[r²SCAN+rVV10] P21/c HfO2 with 6.25% of the cations replaced by Al and 3.12% by W, unstressed, disorder represented by a single Hf29Al2WO64 quasirandom cell: effective coordination number of Al = 5.2, mean bond length of Al = 1.939 Å, effective coordination number of Hf = 6.6, mean bond length of Hf = 2.118 Å, effective coordination number of W = 6.0, mean bond length of W = 1.953 Å